Calculated properties

1. RuAl (space group Pm-3m), free-standing 1.05 nm thick (110) film, 5 atomic layers, 300 K, current along [001]: PBEsol on rescaled r2SCAN geometries (remark: not checked against measurements; functionals differ widely on its moments) ballistic conductance per unit width G/W 15.9 G₀/nm, Sharvin conductance per unit area 1.17 ×10¹⁵ S/m², (G_bal/A)/(G_bal/A)_bulk 0.915, conductivity relative to bulk at the same constant relaxation time 0.671
2. reaction CH2* + O* → CH* + OH* on the Mo(111) surface: rev-vdW-DF2 TS C···H distance (bond cleavage) 1.39 Å, hydrogen-oxygen distance in the activated complex (bond being formed) 1.30 Å, rigid-slab imaginary frequency at the first-order saddle point, given as a positive number 1398 1/cm, net Bader charge of the adsorbate at the transition state -1.79 e, zero-point energy correction to the forward activation energy -0.13 eV
3. 16-formula-unit anatase TiO2 cell containing 2 Al_Ti and 1 oxygen vacancy (V_O), fully optimized lattice, most stable atomic arrangement found: r2SCAN+rVV10 (remark: this method missed its lab check; these methods wrongly put other TiO2 phases below rutile) relative phase energy E − E(rutile) 30.5 meV per formula unit
4. polar orthorhombic (Pca21) Hf0.5Zr0.5O2 with Ge on 6.25% of the cation sites, (001) film at -1% biaxial strain, one quasi-random Hf15Zr15Ge2O64 cell, uniform polarization reversal with oxygen crossing the cation planes, through Pbcm: r2SCAN+rVV10 transition-state volume per cation 32.28 Å^3, computed Eg (at the transition state) 4.2 eV
5. gaseous VO(OH)2⁺, cation of: dihydroxooxovanadium: ωB97M-V//ωB97X-D3(BJ) multiplicity of the electronic ground state 1
6. Zr5AgPb3 (space group P6_3/mcm), r²SCAN geometry: PBEsol + Boltzmann transport with a constant mean free path (remark: not checked against measurements) relative resistivity change in a transverse magnetic field (orbital effect, averaged over three axes, B times mean free path of 100 T nm) 4.5 %, relative resistivity change in a transverse magnetic field (orbital effect, averaged over three axes, B times mean free path of 1000 T nm) 92 %, longitudinal orbital magnetoresistance Δρ/ρ at Bℓ = 100 T nm, averaged over three axes 2.4 %, longitudinal orbital magnetoresistance Δρ/ρ at Bℓ = 1000 T nm, averaged over three axes 38 %
7. the aqueous cleavage of the Si-N bond of Si(OH)3-N(SiH3)2 (a cluster model of silicon nitride) by NH3, 3 further explicit waters, etchant at 1 mol/L, associative path: PBE0-D3(BJ)/SMD//B3LYP-D4 (remark: this method missed its lab check; ωB97M-V's Si-N barriers are far below those from measured etch rates) overall free-energy barrier ΔG‡ (25 °C, largest climb from the reactants or any earlier minimum) 113.2 kJ/mol, log10 of the Eyring rate constant per bond (s⁻¹) at 25 °C and 1 M etchant -7.0
8. one Sn atom on free-standing monolayer 1T-HfS2 with two S vacancies, one in each face and as close as they can be: HSE06+rVV10 on r2SCAN+rVV10 geometries (remark: the same calculation in r2SCAN+rVV10 missed its lab check; may not be converged) E_ads at the most favorable site, referenced to the isolated atom, positive for binding 3.38 eV, energy at the top of the pass-through barrier, relative to the atom far from the sheet -2.64 eV, energy of the lowest-energy site referenced to the adatom on the pristine sheet -1.50 eV, energy of the penetration transition state referenced to the adatom on the pristine sheet -0.75 eV
9. amorphous InGaZnO4 capped with amorphous SiO2, O atom (bonded to 1 Si at 1.58 Å and 1 In at 1.98 Å with an angle of 141°; 2.1 Å into the amorphous SiO2 from the interface) in a stack: r2SCAN ΔSCF on HSE06 geometries (remark: atoms' shifts narrowly missed their lab check; one small model of the interface; includes this model's interface dipole) O 1s core-level shift with respect to the mean binding energy in the a-InGaZnO4 interior -0.23 eV
10. single Al vacancy at the Al-terminated C2/m-CuAl(110) surface, ideal bulk cut, most stable termination, unit cell with β = 125°: DFT (PBEsol) (remark: the same calculation in r2SCAN missed its lab check on pure metals' adatoms; a lower form of the defect may exist; this ideal face wouldn't be stable in equilibrium; the path runs obliquely to this direction) Em (∥ [1-10]) 0.67 eV, sum of formation and migration energies for diffusion along [1-10], stoichiometric composition at 300 °C 0.90 eV, diffusion barrier Em perpendicular to [1-10] 0.67 eV, Arrhenius activation energy for diffusion (formation + migration) at right angles to [1-10], stoichiometric material at 300 °C 0.90 eV
11. polar orthorhombic (Pca21) Hf0.5Zr0.5O2 with Ca on 6.25% of the cation sites and W on 6.25% of the cation sites, stress-free, one quasi-random Hf14Zr14Ca2W2O64 cell, uniform polarization reversal with oxygen crossing the cation planes, through Pbcm: r2SCAN meta-GGA (remark: the same calculation in r2SCAN+rVV10 missed its lab check; real films switch at far lower fields) Ec,int from the path's maximum slope, forward direction 17.5 MV/cm, Ec,int from the path's maximum slope, backward direction 16.7 MV/cm
12. gas-phase EI fragmentation PH2F + e⁻ → [PH2]⁺ + F + 2e⁻: ωB97M-V//ωB97X-D3(BJ) (remark: not checked against measurements) 0 K thermochemical threshold energy 14.47 eV